DFT results

Crystal	Symmetry	System	Method	Remark	Result
niobium tetratelluride (NbTe4)	#15	point defect Lu_Nb, site fraction 1/6	HSE06 hybrid DFT	doubtful: it includes the strain energy of another functional's geometry	substitution energy -1.7 eV
Ge4Sn3	#1	point defect Mn_Sn (site 2 of 6), site fraction 1/12	DFT-LDA	-	density of states within about 0.4 eV of the Fermi level 0.175 states/eV per atom; spin polarisation near the Fermi level 17.42 %; net spin moment of the cell 3.488 μB; largest spin moment on one atom 4.061 μB